First-principles data

[r2SCAN+D4] Fr3 Sb1 Te3 [Pnma]: shear modulus G = 4 GPa, E = 10 GPa
[r2SCAN+rVV10] Ag1 Al1 Cd2 Te4 [I-42m]: shear modulus G = 15 GPa, E = 41 GPa
[r2SCAN+U] Co2 K1 O4 [Pmmn]: shear modulus G = 45 GPa, E = 117 GPa
[r2SCAN] B2 C4 Hf3 Sc2 [Cmcm]: shear modulus G = 113 GPa, E = 283 GPa